Computed values

compound & symmetry & system & functional & shift of the outer Ir atoms toward the vacuum, relative to the slab midplane [angstrom] \\
\hline
TaIr(001) & Pmma, no. 51 & top layer Ir, then 2 Ta & DFT (r2SCAN) & -0.30 \\